First-principles data

## double perovskite Ba₂MgUO₆
r²SCAN results
V/N: 15 A^3/atom

## Ag₂MgGeSe₄ (I-4), conduction-band electrons
r2SCAN + SOC results
Seebeck coefficient at 300 K and a carrier concentration of 1e+18 cm⁻³: -247 uV/K
Seebeck coefficient at 300 K and a carrier concentration of 1e+19 cm⁻³: -91 uV/K
Seebeck coefficient at 300 K and a carrier concentration of 1e+20 cm⁻³: -29 uV/K

## cesium gold sulfide CsAuS₃ (C2/c), 300 K
r2SCAN+rVV10 results
median group velocity of heat-carrying phonons along the direction of lowest thermal conductivity: 1.0 km s⁻¹
median relaxation time of heat-carrying phonons along the lowest-κ direction: 6.9 ps

## Cd(C₄H₃N₂Cl)₂(SCN)₂ (P-1), holes
HSE06 + SOC results
remark: The holes are so heavy that they may hop rather than move in bands, which the calculation assumes
Seebeck coefficient at 600 K and a carrier concentration of 1e+18 cm⁻³: 752 uV/K
Seebeck coefficient at 600 K and a carrier concentration of 1e+19 cm⁻³: 553 uV/K
Seebeck coefficient at 600 K and a carrier concentration of 1e+20 cm⁻³: 354 uV/K
Seebeck coefficient at 600 K and a carrier concentration of 1e+21 cm⁻³: 145 uV/K

## ordered Sr₀.₅Ca₁.₅Si (Pmc2₁)
r²SCAN results
root mean square displacement (RMSD) of Sr along the crystallographic a axis at 298 K: 0.119 Å
root-mean-square displacement of strontium atoms along b at 298 K: 0.116 Å
rms displacement of Sr along c at 298 K: 0.106 Å
root mean square displacement (RMSD) of Ca along the crystallographic a axis at 298 K: 0.118 Å
root-mean-square displacement of calcium atoms along b at 298 K: 0.111 Å
rms displacement of Ca along c at 298 K: 0.122 Å

## CaSn5Se6 (C2/m)
r2SCAN + SOC results
remark: The undoped crystal's own electrons and holes change the coefficient by 10 μV/K or more up to 10¹⁹ per cm³ at 600 K and up to 10¹⁹ at 900 K, and the second set's often at heavier doping and lower temperature too. Those values hang on the gap, and on giving electrons and holes the same relaxation time. r2SCAN usually makes a gap too narrow. HSE06 gives these bands a gap of 0.35 eV
thermopower S (undoped, best-conducting direction, 300 K): 38 uV/K
thermopower S (undoped, best-conducting direction, 600 K): 50 uV/K
thermopower S (undoped, best-conducting direction, 900 K): 49 uV/K
S (undoped, second-best conducting axis, 300 K): 84 uV/K
S (undoped, second-best conducting axis, 600 K): 45 uV/K
S (undoped, second-best conducting axis, 900 K): 21 uV/K

## thiospinel MgCr₂S₄
r²SCAN results
1D u_rms(Mg) at 298 K: 0.091 Å
1D u_rms(Cr) at 298 K: 0.077 Å
1D u_rms(S) at 298 K: 0.083 Å

## Hf₃O₃N₂ (Cm)
r²SCAN results
powder d_eff: 3.41 pm/V
max. d_SHG (all polarizations parallel): 5.88 pm/V
Miller δ: 0.052 pm/V

## calcium nickel platinum oxide CaNiPt₃O₈ (R-3m), 600 K
r2SCAN+U results
upper cut-off frequency enclosing 50% of the integrated spectral thermal conductivity κ(ω): 69 cm^-1
upper cut-off frequency enclosing 90% of the integrated spectral thermal conductivity κ(ω): 158 cm^-1

## TlSrPS₄ (Pnma)
r2SCAN+rVV10 results
highest lattice vibrational frequency: 590 cm^-1
highest LO phonon frequency at Γ: 590 cm^-1
average phonon frequency ⟨ω⟩: 210 cm^-1
θD (from mean phonon frequency): 403 K
width of the largest phonon bandgap: 114 cm^-1
zero-point energy: 39.0 meV atom⁻¹

## quartz-type BAsO₄
r²SCAN results
rms displacement of B along c at 298 K: 0.074 Å
root-mean-square displacement of boron perpendicular to the c axis at 298 K: 0.073 Å
rms displacement of As along c at 298 K: 0.063 Å
root-mean-square displacement of arsenic perpendicular to the c axis at 298 K: 0.063 Å
rms displacement of O along c at 298 K: 0.086 Å
root-mean-square displacement of oxygen perpendicular to the c axis at 298 K: 0.089 Å

## SrAg(SO4)2 (P-1), at 300 K
r²SCAN results
force from third-order IFCs as % of that from second-order IFCs at classical thermal displacements: 14
percent of heat-carrying phonon scattering due to four-phonon processes: 20
percentage contribution of tunneling to thermal conductivity: 24